Calculated properties

Q: What does a hydrogen-like model (on r2SCAN+rVV10's band mass) give for interstitial Li in Cd2SnGeAs4 (space group I-4) (remark: a hydrogen-like estimate)?
A: The donor ionisation energy (E_C − E_D) is 0.00 eV and the deepest defect transition level, from the nearer of the VBM and CBM is 0.00 eV.

Q: What does r²SCAN give for YAgW2O8 (space group C2/m, No. 12)?
A: The D_calc is 7.54 g/cm³, the energy relative to competing phases is -42 meV/atom and the cohesive energy is 6.26 eV/atom.